DFT results

According to B2GP-PLYP-D3(BJ)//ωB97X-D3(BJ), gaseous Hf(MeCp)2(OMe) (name: methoxobis(methylcyclopentadienyl)hafnium) (remark: not checked against measurements) has an IE_v of 5.28 eV and an adiabatic ionization energy of 5.22 eV.

At the HSE06 on r2SCAN geometries level, an O atom (bonded to 2 In, 1 Ga and 1 Zn; 2.68 Å from the defect) at an O vacancy holding one H (charge -1; as H on metal; the missing O was bonded to 2 In, 1 Ga and 1 Zn; nearest metals Zn at 1.8 Å, Ga at 1.9 Å, In at 2.0 Å, In at 2.6 Å and In at 3.8 Å) in amorphous InGaZnO4 of low density (5.24 g/cm³) (remark: such values missed their lab check; a learned potential made the glass; it may ionize in a larger cell; metals trap two of the electrons, and in HSE06 such forms are almost never as stable as charge +1) shows a NQCC C_Q for ¹⁷O of 3.35 MHz.